Formula & Space group & System & Functional & Remark & Surface energy [J m⁻²] \\
\hline
(1 1 0) Mg$_2$TaN$_3$ surface & #15 & d$_{slab}$ = 5.0 Å & r2SCAN+SOC & doubtful: it includes the strain energy of another functional's geometry & 1.56 \\
ScAu3 & Pmmn & (100) surface, 4.8 Å film & HSE06 & doubtful: it includes the strain energy of another functional's geometry & 0.95 \\
(1 0 0) Hf$_2$TaSi$_2$ surface & #127 & d$_{slab}$ = 13.6 Å & PET-OMat-S (machine-learned potential) & - & 2.50 \\
(1 0 0) VCoGe surface & #62 & d$_{slab}$ = 8.9 Å & BEEF-vdW & doubtful: it includes the strain energy of another functional's geometry & 2.20 \\
(1 1 0) W$_2$MoGe$_3$Si$_3$ surface & #107 & d$_{slab}$ = 9.2 Å & PBEsol & - & 2.16 \\
(0 0 1) YbPdZn surface & #62 & d$_{slab}$ = 7.8 Å & PBEsol & - & 1.30 \\
(11-20) ordered Cd$_{0.8}$Hg$_{0.2}$S$_{0.2}$Te$_{0.8}$ surface & #160 & d$_{slab}$ = 9.0 Å & r2SCAN & - & 0.21 \\
(0001) Cr$_2$Mn surface & #164 & d$_{slab}$ = 12.2 Å & MACE-MPA-0 (machine-learned potential) & - & 3.44 \\
CsAcS2 & R3m & (11-20) surface, 4.4 Å film & r2SCAN+rVV10 & - & 0.61 \\
(0001) MgAg$_3$Ga$_3$ surface & #148 & d$_{slab}$ = 10.4 Å & PET-OMat-S (machine-learned potential) & - & 0.80 \\
(1 1 0) La$_2$ScZn surface & #99 & d$_{slab}$ = 10.0 Å & rMS-RPBEl & doubtful: it includes the strain energy of another functional's geometry & 0.79 \\
MgY2F8 & C2/m & (001) surface, 4.3 Å film & SevenNet-0 (machine-learned potential) & - & 0.36 \\
(11-20) TiBiSe$_2$ surface & #187 & d$_{slab}$ = 3.5 Å & SevenNet-l3i5 (machine-learned potential) & - & 0.52 \\
CsAsH2 & Cm & (010) surface, 5.9 Å film & SCAN+rVV10 & doubtful: it includes the strain energy of another functional's geometry & 0.20 \\
(10-10) Co$_5$Pd surface & #164 & d$_{slab}$ = 6.6 Å & MEAM (force field) & - & 2.08 \\
(11-20) dimolybdenum carbide surface & #166 & d$_{slab}$ = 10.4 Å & LDA & doubtful: it includes the strain energy of another functional's geometry & 3.84 \\
(1 1 0) CsVSe$_3$ surface & #20 & d$_{slab}$ = 6.5 Å & HSE06 & doubtful: it includes the strain energy of another functional's geometry & 0.10 \\
(1 1 0) Ru$_2$Al$_3$ surface & #139 & d$_{slab}$ = 8.7 Å & r2SCAN+rVV10 & doubtful: it includes the strain energy of another functional's geometry & 2.46 \\
(1 0 0) TlHF$_2$ surface & #140 & d$_{slab}$ = 5.9 Å & HSE06 & - & 0.11 \\
(0 1 0) In$_5$Se surface & #8 & d$_{slab}$ = 5.8 Å & LDA & doubtful: it includes the strain energy of another functional's geometry & 0.50 \\
CsRb4F5 & C2/m & (100) surface, 5.8 Å film & HSE06 & - & 0.45 \\
(1 0 0) LaNiAgSi$_2$ surface & #129 & d$_{slab}$ = 8.3 Å & r2SCAN & - & 1.45 \\
(11-20) FePt$_2$Au surface & #166 & d$_{slab}$ = 4.1 Å & r2SCAN+rVV10 & doubtful: it includes the strain energy of another functional's geometry & 2.17 \\
(11-20) ZnHfN$_2$ surface & #166 & d$_{slab}$ = 6.6 Å & PET-OMAD-S (machine-learned potential) & - & 1.21 \\